{"formula": "rhombohedral RuFe3Li4O8", "sg": "R-3m, rhombohedral", "xc": "r²SCAN+U", "V/N [Å^3/atom]": 9.1}